First-principles data

| compound | method | result |
|---|---|---|
| Ga for Si in the film (site 1, with 2 Ge and 2 Si as neighbours) at a contact of amorphous Ti0.50(Si,Ge)0.50 on Si0.5Ge0.5, sample 11 | HSE06 + SOC | segregation energy relative to the bulk -0.815 eV; ΔΦBn 0.145 eV |
| As_Si at the a-Ti0.50Si0.50/Si contact (plane 4, site 1, 4 Si neighbours, sample 14) | PET-MAD (a learned potential, unrelaxed) | segregation energy relative to the bulk 0.00533 eV |
| a-Ti0.50Si0.50/Si contact sample #19 with Si-site In in the film (site #1, neighbors 3 × Ti, 2 × Si) | r2SCAN (VASP, relaxed) | segregation energy relative to the bulk -1.97 eV; ΔΦBn 0.190 eV; volume expansion caused by the dopant 11.4 Å^3 |
| atom of gallium inserted among 2 Ti and 5 Si neighbours in a void of the amorphous Ti0.50Si0.50 contact film on Si (sample no. 25, site no. 2) | r2SCAN (VASP, relaxed) | segregation energy relative to the bulk -0.604 eV; ΔΦBn 0.140 eV; volume expansion caused by the dopant 8.74 Å^3 |